DFT-PBEsol predicts that a two-dimensional structure of monoclinic TlHCl2 (space group #11) (2-layer) has a conduction band minimum below the vacuum level of 3.57 eV.

HSEsol predicts that the (11-20) surface of Cs2PbF6 (space group P-3m1) (12.8 Å film) has a conduction band minimum below the vacuum level of 3.89 eV.

HISS+SOC gives the (010) surface of CdSbO2Cl (space group P21/m) (12.0 Å film) a conduction band minimum below the vacuum level of 2.82 eV.

sX-LDA gives rhombohedral Ba2AuO2I(11-20) (space group #166) (film thickness 8.7 Å) a conduction band minimum below the vacuum level of 1.67 eV.